[r2SCAN] (010) monoclinic Ba2YbSc2S6 surface (space group C2/c, monoclinic): ionization potential (IP) = 2.12 eV
[r2SCAN] CuGaS2 (space group Pca21), (010) surface: ionization potential (IP) = 5.54 eV
[r2SCAN] BeSiP2 (space group Pna21), (010) surface: ionization potential (IP) = 5.82 eV
[r2SCAN+rVV10] orthorhombic LiBF4 (lithium tetrafluoroborate) (space group Cmcm, orthorhombic), (112) facet: ionization potential (IP) = 10.19 eV
[r2SCAN] (20-1) monoclinic Al4Si3O12 surface (space group C2/m, monoclinic): ionization potential (IP) = 5.72 eV
[r2SCAN+rVV10] CsSc(SeO3)2 (space group Pnma), (101) surface: ionization potential (IP) = 5.21 eV
[r2SCAN+rVV10] (100) orthorhombic Sb2Se2S surface (space group Pnma, orthorhombic): ionization potential (IP) = 5.44 eV
[r2SCAN+rVV10] (100) monoclinic PtSnS4 surface (space group P2/m, monoclinic): ionization potential (IP) = 6.44 eV
[r2SCAN] (110) orthorhombic RbBaSb surface (space group Pnma, orthorhombic): ionization potential (IP) = 2.57 eV
[r2SCAN] cubic AcP (actinium phosphide) (space group Fm-3m, cubic), (100) facet: ionization potential (IP) = 3.68 eV
[r2SCAN] monoclinic AlBO3 (aluminum orthoborate) (space group Cc, monoclinic), (010) facet: ionization potential (IP) = 8.15 eV
[r2SCAN] (11-20) rhombohedral Be10O7N2 surface (space group R3m, rhombohedral): ionization potential (IP) = 5.45 eV
[r2SCAN+rVV10] (0001) trigonal GeSbTe surface (space group P-3m1, trigonal): ionization potential (IP) = 4.54 eV
[r2SCAN] (10-1) monoclinic Mg5CdS6 surface (space group C2/m, monoclinic): ionization potential (IP) = 5.50 eV
[r2SCAN+rVV10] (10-14) rhombohedral MgB2N2 surface (space group R-3m, rhombohedral): ionization potential (IP) = 2.36 eV
[r2SCAN] Mg3WN4 (space group Pmn21), (010) surface: ionization potential (IP) = 4.78 eV